formula, space group, method, result
K₂Li₂GeO₄, "P1̄, no. 2", r2SCAN, electric field gradient Vzz at Ge -5.66 ×10²¹ V/m²; η of the EFG at Ge 0.88; absolute value of eQV_zz/h at the germanium nucleus 26.8 MHz; highest ν_NQR(Ge) 4.18 MHz
TiCoGa₅, "P4/mmm, no. 123", r2SCAN, electric field gradient Vzz at Ti -1.89 ×10²¹ V/m²; η of the EFG at Ti 0.00; absolute value of eQV_zz/h at the titanium nucleus 11.3 MHz; highest ν_NQR(Ti) 2.42 MHz; electric field gradient Vzz at Co 0.69 ×10²¹ V/m²; η of the EFG at Co 0.00
Sr₂MgAg₂, "C2/m, no. 12", r2SCAN, electric field gradient Vzz at Mg 0.21 ×10²¹ V/m²; η of the EFG at Mg 0.78; absolute value of eQV_zz/h at the magnesium nucleus 1.02 MHz; highest ν_NQR(Mg) 0.281 MHz
Rb₂PdTe₃O₁₂, "R3̄m, no. 166", r2SCAN, electric field gradient Vzz at Rb 1.12 ×10²¹ V/m²; η of the EFG at Rb 0.00; absolute value of eQV_zz/h at the rubidium nucleus 3.61 MHz; highest ν_NQR(Rb) 1.80 MHz; electric field gradient Vzz at Te -18.3 ×10²¹ V/m²; η of the EFG at Te 0.13
Rb₃VF₆, "C2/m, no. 12", r2SCAN+U, electric field gradient Vzz at V 8.39 ×10²¹ V/m²; η of the EFG at V 0.28; absolute value of eQV_zz/h at the vanadium nucleus 10.5 MHz; highest ν_NQR(V) 2.24 MHz
NaAuP, C2/m, r2SCAN, electric field gradient Vzz at Na 1.16 ×10²¹ V/m²; η of the EFG at Na 0.65; absolute value of eQV_zz/h at the sodium nucleus 2.92 MHz; highest ν_NQR(Na) 1.56 MHz; electric field gradient Vzz at P 6.88 ×10²¹ V/m²; η of the EFG at P 0.21
LaPdGe, "P6̄m2, no. 187", r2SCAN, electric field gradient Vzz at La -3.02 ×10²¹ V/m²; η of the EFG at La 0.00; absolute value of eQV_zz/h at the lanthanum nucleus 15.0 MHz; highest ν_NQR(La) 3.22 MHz; electric field gradient Vzz at Pd 19.8 ×10²¹ V/m²; η of the EFG at Pd 0.00
LiV3I8, R-3m, r2SCAN+U+rVV10, electric field gradient Vzz at Li -0.01 ×10²¹ V/m²; electric field gradient Vzz at V -1.59 ×10²¹ V/m²; η of the EFG at V 0.22; absolute value of eQV_zz/h at the vanadium nucleus 2.00 MHz; highest ν_NQR(V) 0.426 MHz
Li₃Mo(PO₄)₂, "C2/m, no. 12", r2SCAN+U, electric field gradient Vzz at Mo 3.42 ×10²¹ V/m²; η of the EFG at Mo 0.80; absolute value of eQV_zz/h at the molybdenum nucleus 1.82 MHz; highest ν_NQR(Mo) 0.497 MHz; electric field gradient Vzz at P -2.62 ×10²¹ V/m²; η of the EFG at P 0.04
Zr₃FeGe₂, "Pnma, no. 62", r2SCAN, electric field gradient Vzz at Fe 4.06 ×10²¹ V/m²; η of the EFG at Fe 0.32
Fr₂KCeF₆, "Fm3̄m, no. 225", r2SCAN+U, electric field gradient Vzz at Fr 0.00 ×10²¹ V/m²; electric field gradient Vzz at K 0.00 ×10²¹ V/m²; electric field gradient Vzz at Ce 0.00 ×10²¹ V/m²; electric field gradient Vzz at F -0.71 ×10²¹ V/m²; η of the EFG at F 0.00
Ba₂RhGa, "R3m, no. 160", r2SCAN+rVV10, electric field gradient Vzz at Rh 6.75 ×10²¹ V/m²; η of the EFG at Rh 0.00; electric field gradient Vzz at Ga 9.43 ×10²¹ V/m²; η of the EFG at Ga 0.00; absolute value of eQV_zz/h at the gallium nucleus 39.0 MHz; highest ν_NQR(Ga) 19.5 MHz
Ba4SnTeI2, P2/m, r2SCAN+rVV10, electric field gradient Vzz at Sn 3.80 ×10²¹ V/m²; η of the EFG at Sn 0.17; electric field gradient Vzz at Te -4.68 ×10²¹ V/m²; η of the EFG at Te 0.86
Li₄Tb₃BiS₈, "R3̄m, no. 166", r2SCAN, electric field gradient Vzz at Bi -1.66 ×10²¹ V/m²; η of the EFG at Bi 0.00; absolute value of eQV_zz/h at the bismuth nucleus 17.0 MHz; highest ν_NQR(Bi) 2.83 MHz
CsNiPaSe3, P21/m, r2SCAN+rVV10, electric field gradient Vzz at Cs -7.98 ×10²¹ V/m²; η of the EFG at Cs 0.61; absolute value of eQV_zz/h at the cesium nucleus 0.662 MHz; highest ν_NQR(Cs) 0.136 MHz; electric field gradient Vzz at Ni 4.71 ×10²¹ V/m²; η of the EFG at Ni 0.84
FrAlSe2, C2/c, r2SCAN+rVV10, electric field gradient Vzz at Fr 12.4 ×10²¹ V/m²; η of the EFG at Fr 0.11; electric field gradient Vzz at Al -0.42 ×10²¹ V/m²; η of the EFG at Al 0.12; absolute value of eQV_zz/h at the aluminum nucleus 1.50 MHz; highest ν_NQR(Al) 0.449 MHz